Simulation summary

crystal & symmetry & system & functional & result & measured \\
\hline
monoclinic ordered Ga0.5Al0.5As & Cm, #8 & - & DFT-PBEsol & formation energy from the elements -0.4 eV per atom & - \\
hexagonal HCdOCl & P63mc, #186 & - & DFT-r2SCAN & unit-cell parameter a 3.694 angstrom; c lattice constant 10.26 angstrom; mass density 4.515 g/cc; avg. NN distance r_NN 1.731 angstrom; mean bond length at the Cd site for 3-fold coordination 2.279 angstrom & a = 3.66, c = 10.27 Å (CdI2 type) \\
orthorhombic Fe2Pt4CuNi & Pmma, #51 & superlattice with 2/2 periodicity & EAM (force field) & mean atomic volume 13 Å^3/atom & - \\
ordered PtSe0.5Te0.5 & - & two-dimensional (2D) nanosheet, 180°-twisted bilayer, Se-on-Pt stacking & PBE+D3(BJ) & calculated E_gap 0.0 eV & - \\